DFT results

- C15H15NSe2 in P-1: r²SCAN+rVV10 electron DOS effective mass 2.9 m0, effective density of states in the conduction band at 300 K 1.2e+20 cm^-3, energy offset of the second conduction band from the first 0.01 eV, effective mass of holes 13 m0, density of states effective mass of holes 9.1 m0, effective DOS N$_v$ (T = 300 K) 6.9e+20 cm^-3
- KCaBO$_3$ in C2/m, monoclinic: DFT-r2SCAN electron DOS effective mass 0.62 m0, effective density of states in the conduction band at 300 K 1.2e+19 cm^-3, energy offset of the second conduction band from the first 2.11 eV, effective mass of holes 7.4 m0, density of states effective mass of holes 12 m0, effective DOS N$_v$ (T = 300 K) 9.9e+20 cm^-3
- KCa$_2$AtO$_6$ in R3, rhombohedral: DFT-r2SCAN electron DOS effective mass 1.0 m0, effective density of states in the conduction band at 300 K 2.6e+19 cm^-3, energy offset of the second conduction band from the first 4.59 eV, effective mass of holes 13 m0, density of states effective mass of holes 8.7 m0, effective DOS N$_v$ (T = 300 K) 6.4e+20 cm^-3
- PbBi2Nb2O9 in I4/mmm: DFT-r2SCAN electron DOS effective mass 1.6 m0, effective density of states in the conduction band at 300 K 5.3e+19 cm^-3, energy offset of the second conduction band from the first 0.00 eV, effective mass of holes 0.88 m0, density of states effective mass of holes 2.5 m0, effective DOS N$_v$ (T = 300 K) 9.8e+19 cm^-3
- CdPaTaO6 in P-31c: DFT-r2SCAN electron DOS effective mass 18 m0, effective density of states in the conduction band at 300 K 1.9e+21 cm^-3, energy offset of the second conduction band from the first 0.00 eV, effective mass of holes 2.2 m0, density of states effective mass of holes 4.5 m0, effective DOS N$_v$ (T = 300 K) 2.4e+20 cm^-3
- LiCrSnF$_6$ in P312, trigonal: r²SCAN+U electron DOS effective mass 1.8 m0, effective density of states in the conduction band at 300 K 6.3e+19 cm^-3, E(next same-spin CB) − E(lowest CB) 0.54 eV, separation between E$_c$↑ and E$_c$↓ 0.93 eV, effective mass of holes 2.1 m0, density of states effective mass of holes 2.2 m0
- Ba$_4$Sb$_2$O in P2$_1$/m, monoclinic: r²SCAN+rVV10 electron DOS effective mass 0.60 m0, effective density of states in the conduction band at 300 K 1.2e+19 cm^-3, energy offset of the second conduction band from the first 0.47 eV, effective mass of holes 0.76 m0, density of states effective mass of holes 1.8 m0, effective DOS N$_v$ (T = 300 K) 5.9e+19 cm^-3
- PbTcCl$_6$ in C2/m, monoclinic: r²SCAN+rVV10 electron DOS effective mass 7.2 m0, effective density of states in the conduction band at 300 K 4.8e+20 cm^-3, E(next same-spin CB) − E(lowest CB) 0.00 eV, effective mass of holes 1.8 m0, density of states effective mass of holes 4.2 m0, effective DOS N$_v$ (T = 300 K) 2.2e+20 cm^-3
- Mg2FeO3 in Cm: r²SCAN+U electron DOS effective mass 0.75 m0, effective density of states in the conduction band at 300 K 1.6e+19 cm^-3, E(next same-spin CB) − E(lowest CB) 0.00 eV, effective mass of holes 16 m0, density of states effective mass of holes 14 m0, effective DOS N$_v$ (T = 300 K) 1.4e+21 cm^-3
- Ga2ZrBr4Cl2 in C2/m: r²SCAN+rVV10 electron DOS effective mass 1.7 m0, effective density of states in the conduction band at 300 K 5.5e+19 cm^-3, energy offset of the second conduction band from the first 0.23 eV, effective mass of holes 1.4 m0, density of states effective mass of holes 2.6 m0, effective DOS N$_v$ (T = 300 K) 1e+20 cm^-3
- Sillén-type BaBiO$_2$Br in Cmcm, orthorhombic: DFT-r2SCAN electron DOS effective mass 1.6 m0, effective density of states in the conduction band at 300 K 5.3e+19 cm^-3, energy offset of the second conduction band from the first 0.40 eV, effective mass of holes 2.7 m0, density of states effective mass of holes 5.7 m0, effective DOS N$_v$ (T = 300 K) 3.4e+20 cm^-3
- Ruddlesden-Popper Sr$_2$SnO$_4$ in I4/mmm, tetragonal: DFT-r2SCAN electron DOS effective mass 0.37 m0, effective density of states in the conduction band at 300 K 5.6e+18 cm^-3, energy offset of the second conduction band from the first 1.75 eV, effective mass of holes 1.6 m0, density of states effective mass of holes 3.3 m0, effective DOS N$_v$ (T = 300 K) 1.5e+20 cm^-3